DFT results

A sheet of HfZrS4 (+2.4% uniaxial strain along a shortest lattice vector) was studied in GLLB-SC, where its m_h* (harmonic average over directions) equals 0.302 m₀.

CdZn3O4 (space group C2/m) was studied in LDA (remark: doubtful), where its m_h* (harmonic average over directions) equals 0.740 m₀.

Within PBEsol+D3(BJ), ordered MgSe₀.₈Te₀.₂ (space group I4̄m2) is found to have a m_h* (harmonic average over directions) of 0.688 m₀.

Within PBE, ordered Cd₀.₂Zn₀.₈Se (space group I4̄m2) ((001) in-plane biaxial strain of +1.2%) is found to have a m_h* (harmonic average over directions) of 0.201 m₀, an E_strain of 1.227 meV/atom and a mean biaxial stress (tension positive) of 0.757 GPa.

Within vdW-DF-C09, ordered W₀.₅Mo₀.₅O₃ (space group Pmc2₁) ((001) in-plane biaxial strain of +1%) is found to have a m_h* (harmonic average over directions) of 1.737 m₀.

Within PBE, SrPbZrTiO₆ (space group F4̄3m) ((001) in-plane biaxial strain of +1.2%) (remark: doubtful) is found to have a m_h* (harmonic average over directions) of 1.524 m₀.

NaLaTi2O6 (space group I-42m) was studied in r²SCAN (remark: doubtful), where its m_h* (harmonic average over directions) equals 1.942 m₀.

LiCuCl2 (space group R-3m) (at 9 GPa) was studied in r²SCAN, where its m_h* (harmonic average over directions) equals 1.474 m₀.

Within PBE, Ba₂SrTi₃O₉ (space group P4mm) ((100) in-plane biaxial strain of +1.5%) is found to have a m_h* (harmonic average over directions) of 1.361 m₀, an E_strain of 3.015 meV/atom and a mean biaxial stress (tension positive) of 2.576 GPa.

ordered GeS₀.₅Se₀.₅ (space group P2₁/m) ((001) in-plane biaxial strain of +3.6%) was studied in LDA, where its m_h* (harmonic average over directions) equals 0.407 m₀, its E_strain equals 16.00 meV/atom and its mean biaxial stress (tension positive) equals 3.124 GPa.

Within PBE+D3(BJ), a two-dimensional (2D) nanosheet of BiSbTe₃ (remark: doubtful) is found to have a m_h* (harmonic average over directions) of 0.254 m₀.

Within WC, ScSbO₄ (space group Cmmm) is found to have a m_h* (harmonic average over directions) of 1.623 m₀.

Within r²SCAN+D4, MgAg₂SiS₄ (space group Pmn2₁) is found to have a m_h* (harmonic average over directions) of 1.025 m₀.

Within GFN1-xTB (tight binding), ordered WS₀.₅Se₁.₅ (space group P3m1) is found to have a m_h* (harmonic average over directions) of 0.759 m₀.

Within PBEsol, K3InCl6 (space group Fm-3m) (remark: doubtful) is found to have a m_h* (harmonic average over directions) of 2.108 m₀.

W4SeS7 (space group Cm) (-2.4% biaxial strain in the (100) plane, other dimensions held) was studied in GFN1-xTB (tight binding) (remark: doubtful), where its m_h* (harmonic average over directions) equals 0.765 m₀.

BiPb₂NbO₆ (space group Pmm2) was studied in LDA (remark: doubtful), where its m_h* (harmonic average over directions) equals 1.560 m₀.

ordered W₀.₅Mo₀.₅S₁.₇₅Se₀.₂₅ (space group P3m1) was studied in GFN1-xTB (tight binding) (remark: doubtful: it relaxed to a cell whose proportions differ from the given one's by over 8%), where its m_h* (harmonic average over directions) equals 0.803 m₀, its VRH shear modulus G equals 31.19 GPa, its Hill Young's modulus E_H equals 79.35 GPa, its single-crystal elastic constant C11 equals 174.2 GPa and its single-crystal elastic constant C12 equals 37.37 GPa.

Within PBE, La₂PbSnO₆ (space group R3̄) is found to have a m_h* (harmonic average over directions) of 1.758 m₀.

beta-NaS ((112̄0) in-plane biaxial strain of -1.5%) was studied in PBEsol, where its m_h* (harmonic average over directions) equals 0.871 m₀, its E_strain equals 2.072 meV/atom and its mean biaxial stress (tension positive) equals -0.783 GPa.

Within PBE, Pb₂TiSnO₆ (space group Pmm2) (-0.5% uniaxial deformation along [100]) is found to have a m_h* (harmonic average over directions) of 0.636 m₀, an E_strain of 0.058 meV/atom and a uniaxial stress σ (positive in tension) of -0.211 GPa.

SrZnSn₂O₆ (space group R3) (constrained to the ZnCdSn₂O₆ lattice) was studied in PW91+U, where its m_h* (harmonic average over directions) equals 2.892 m₀.

Within PBEsol, CoSbS (space group P2₁3) is found to have a m_h* (harmonic average over directions) of 0.481 m₀.

BaSr2Ti3O9 (space group P4/mmm) was studied in PBEsol (remark: doubtful), where its m_h* (harmonic average over directions) equals 1.166 m₀.